First-principles data

- monoclinic hafnium oxide (P2₁/c), substitutional S on the O site, on O bonded to 3 Hf at 2.08 Å on average, magnetization 0 μB per cell at charge +4 and 1 μB per cell at charge +3, not the lowest-energy form at charge +3: HISS (remark: it has rearranged away from the named sites; the same atoms are lower as another defect; a lower electronic state was found; one charge is never the lowest (negative U); the carrier moves to other atoms on the way, and a lower barrier may exist; such barriers missed their lab check, and real ones can be far lower) classical electron trapping barrier from configuration-coordinate potential energy curves, defect charge +4 before capture 2.15 eV, E_b (Marcus), electron capture, q = +4 0.16 eV